First-principles data

HfO2(001) (monoclinic, clean surface), surface Hf atom (bonded to 6 O; 0.9 Å below the adsorbate-free surface's top heavy atom) beside reacted HCl (split into Cl (on Hf) and H (on O)), adsorbed at an areal density of 0.95/nm² / r²SCAN on r²SCAN+rVV10 geometries (remark: the surface is metastable, as it has a lower form; other products may be lower) / Bader charge of Hf (ground state): 2.65 e / Bader charge of Hf (with the core hole, counting its charge): 2.79 e